Computed values

| crystal | space group | case | functional | remark | density of states N(E) averaged over approximately E_F ± 0.2 eV [states/eV per atom] |
|---|---|---|---|---|---|
| tetragonal Y2AuAg3(110) | P4mm, #99 | d_slab = 10.4 Å | r2SCAN+SOC | doubtful | 0.569 |